## orthorhombic strontium stannate (Pnma, #62)
PBE results
crystal density: 6.127 g/cc
average nearest-neighbor distance: 2.181 Å
lattice constant a: 5.819 Å
unit-cell parameter b: 8.191 Å
cell length c: 5.785 Å
shortest interatomic distance involving Sn: 2.095 Å
measured: density = 6.434 g/cm³ (perovskite, from unit-cell volume), a = 4.033 Å (perovskite, on the paper's own axes)

## RuCrCoSi (F-43m, #216)
PBEsol results
crystal density: 8.482 g/cc
average nearest-neighbor distance: 2.481 Å
lattice constant a: 5.729 Å
⟨d_NN⟩ (Cr site, 8-fold coordination): 2.481 Å

## ThCr2Si2-type LaCo2P2, spins ferromagnetic
PBEsol results
crystal density: 6.843 g/cc
average nearest-neighbor distance: 2.377 Å

## BaIn4Ga3 (P4/mmm)
PBE results
crystal density: 6.226 g/cc
average nearest-neighbor distance: 2.915 Å
lattice constant a: 5.053 Å
cell length c: 8.417 Å
avg. 1NN shell distance (Ga site): 2.873 Å

## Hg8S2Se3Te3 (Pm)
PBE results
crystal density: 7.407 g/cc
average nearest-neighbor distance: 2.697 Å
lattice constant a: 7.789 Å
unit-cell parameter b: 4.483 Å
cell length c: 14.69 Å
cell angle beta (conventional cell): 90.03 degrees

## K2PdF4 (P4/mmm)
PBEsol results
crystal density: 3.420 g/cc
average nearest-neighbor distance: 2.189 Å
lattice constant a: 6.055 Å
cell length c: 3.451 Å
avg. 1NN shell distance (F site): 1.962 Å

## zinc-blende beryllium oxide
PBEsol results
crystal density: 3.019 g/cc
average nearest-neighbor distance: 1.647 Å
lattice constant a: 3.803 Å
⟨d_NN⟩ (Be site, 4-fold coordination): 1.647 Å
measured: BeO (wurtzite, P63mc): density = 3.01 g/cm³ (X-ray density)

## WC-type NbN (P-6m2)
PBEsol results
crystal density: 8.341 g/cc
average nearest-neighbor distance: 2.215 Å
lattice constant a: 2.934 Å
cell length c: 2.856 Å
⟨d_NN⟩ (Nb site, 6-fold coordination): 2.215 Å
measured: a = 2.95 Å (WC type, Nb-rich limit of homogeneity range); NbN (cubic, Fm-3m): density = 8.47 g/cm³ (298 K)

## Ni2AuAg (C2/m, #12), spins alternating (010) planes
PBE results
crystal density: 12.10 g/cc
average nearest-neighbor distance: 2.685 Å

## HfNbWC3 (P3m1, #156)
r2SCAN results
crystal density: 12.06 g/cc
average nearest-neighbor distance: 2.226 Å
lattice constant a: 3.177 Å
cell length c: 7.740 Å
⟨d_NN⟩ (Hf site, 6-fold coordination): 2.280 Å

## GeSe (Ibam)
rev-vdW-DF2 results
crystal density: 5.166 g/cc
average nearest-neighbor distance: 2.580 Å
lattice constant a: 8.748 Å
unit-cell parameter b: 11.58 Å
cell length c: 3.849 Å
shortest interatomic distance involving Ge: 2.580 Å
measured: GeSe (orthorhombic, Pnma): density = 5.52 g/cm³

## SnGe (P6_3/mmc, #194)
r2SCAN results
crystal density: 6.591 g/cc
average nearest-neighbor distance: 2.890 Å
lattice constant a: 4.019 Å
cell length c: 6.894 Å
shortest interatomic distance involving Sn: 2.890 Å

## Nb2WCN2 (Ima2)
PBE results
crystal density: 10.46 g/cc
average nearest-neighbor distance: 2.210 Å
lattice constant a: 5.739 Å
unit-cell parameter b: 8.857 Å
cell length c: 5.116 Å

## Ti4SiN3 (P6_3/mmc, #194)
PBEsol results
crystal density: 5.074 g/cc
average nearest-neighbor distance: 2.150 Å
lattice constant a: 2.970 Å
cell length c: 22.42 Å
⟨d_NN⟩ (Si site, 12-fold coordination): 2.810 Å

## AlB3N2Sb2 (P3m1, #156), at 1 GPa
PBE results
crystal density: 5.282 g/cc
average nearest-neighbor distance: 1.870 Å
avg. 1NN shell distance (Sb site): 2.478 Å

## CaSi2 (calcium disilicide) (P4_332, #212)
PBE results
crystal density: 2.464 g/cc
average nearest-neighbor distance: 2.614 Å
lattice constant a: 6.378 Å
⟨d_NN⟩ (Ca site, 8-fold coordination): 3.185 Å
measured: CaSi2 (R-3m): density = 2.5 g/cm³ (298 K)

## TlPbI3 (Pm-3m)
r2SCAN results
crystal density: 5.301 g/cc
average nearest-neighbor distance: 3.403 Å
lattice constant a: 6.285 Å
⟨d_NN⟩ (Tl site, 12-fold coordination): 4.444 Å
measured: TlPbI3 (Cmcm): density = 6.6 g/cm³ (measured density)

## Mn3Al (I4/mmm, #139)
PBEsol results
crystal density: 6.645 g/cc
average nearest-neighbor distance: 2.531 Å
lattice constant a: 3.761 Å
cell length c: 6.778 Å
⟨d_NN⟩ (Al site, 12-fold coordination): 2.574 Å

## ScTe2As3Se (R3m, #160)
PBE+D3(BJ) results
crystal density: 6.066 g/cc
average nearest-neighbor distance: 2.747 Å
lattice constant a: 3.948 Å
cell length c: 36.74 Å
avg. 1NN shell distance (As site): 3.143 Å

## TaWMoAs3 (Amm2)
r2SCAN results
crystal density: 11.42 g/cc
average nearest-neighbor distance: 2.569 Å
lattice constant a: 3.367 Å
unit-cell parameter b: 3.371 Å
cell length c: 17.56 Å
⟨d_NN⟩ (As site, 6-fold coordination): 2.575 Å

## YIn3N4 (R-3m, #166)
PBE results
crystal density: 7.542 g/cc
average nearest-neighbor distance: 2.378 Å
lattice constant a: 3.389 Å
cell length c: 65.00 Å
⟨d_NN⟩ (In site, 6-fold coordination): 2.377 Å

## In5Al2Sb7 (R3m)
PBE results
crystal density: 5.074 g/cc
average nearest-neighbor distance: 2.792 Å
lattice constant a: 4.608 Å
cell length c: 79.03 Å
⟨d_NN⟩ (Al site, 4-fold coordination): 2.758 Å

## Ru7Ni (Im-3m)
PBEsol results
crystal density: 11.89 g/cc
average nearest-neighbor distance: 2.590 Å
lattice constant a: 5.982 Å
⟨d_NN⟩ (Ni site, 8-fold coordination): 2.590 Å

## Pb2ZrHfO6 (I4mm, #107)
PBE results
crystal density: 8.792 g/cc
average nearest-neighbor distance: 2.149 Å
lattice constant a: 5.879 Å
⟨d_NN⟩ (Hf site, 5-fold coordination): 2.066 Å

## NaAg7O4 (R-3m, #166)
r2SCAN results
crystal density: 6.470 g/cc
average nearest-neighbor distance: 2.061 Å
lattice constant a: 6.561 Å
cell length c: 17.39 Å
⟨d_NN⟩ (Na site, 2-fold coordination): 2.125 Å

## InB5N4P2 (P3m1)
PBE+D3(BJ) results
crystal density: 3.481 g/cc
average nearest-neighbor distance: 1.749 Å
lattice constant a: 2.630 Å
cell length c: 22.85 Å
⟨d_NN⟩ (In site, 3-fold coordination): 2.336 Å

## wurtzite LiBr (P63mc)
PBEsol results
crystal density: 2.943 g/cc
average nearest-neighbor distance: 2.514 Å
lattice constant a: 4.136 Å
cell length c: 6.616 Å
shortest interatomic distance involving Li: 2.514 Å
measured: LiBr (Fm-3m): density = 3.47 g/cm³ (single crystal, 298 K)

## LiAlPI (P6_3mc, #186)
PBEsol results
crystal density: 3.118 g/cc
average nearest-neighbor distance: 2.415 Å
lattice constant a: 4.233 Å
cell length c: 13.16 Å
⟨d_NN⟩ (I site, 4-fold coordination): 2.936 Å

## Zn2SiO4 (Fd-3m)
PBEsol results
crystal density: 5.446 g/cc
average nearest-neighbor distance: 1.792 Å
lattice constant a: 8.161 Å
⟨d_NN⟩ (Zn site, 6-fold coordination): 2.098 Å
measured: Zn2SiO4 (willemite, R-3): density = 3.9 g/cm³

## ε-iron monosilicide, -1% uniaxial strain along [001]
PBE results
crystal density: 6.366 g/cc
average nearest-neighbor distance: 2.274 Å
shortest center-to-vertex distance in the Si coordination polyhedron: 2.274 Å
distance from silicon to the furthest atom in its first coordination sphere: 2.765 Å
average lateral strain: 0.267 %
measured: unstrained FeSi (P213): density = 6.16 g/cm³ (X-ray)

## β-NiGa, -1% biaxial strain in the (110) plane
PBEsol results
crystal density: 9.088 g/cc
average nearest-neighbor distance: 2.463 Å
shortest center-to-vertex distance in the Ni coordination polyhedron: 2.463 Å
distance from nickel to the furthest atom in its first coordination sphere: 2.496 Å
ε_zz (z normal to the (110) plane): 0.939 %

## Al3NO3 (R-3m)
PBE results
crystal density: 3.617 g/cc
average nearest-neighbor distance: 1.867 Å
lattice constant a: 5.677 Å
cell length c: 14.11 Å
avg. 1NN shell distance (Al site): 1.933 Å
measured: Al3NO3 (cubic, Fd-3m): density = 3.78 g/cm³ (calculated from lattice parameter)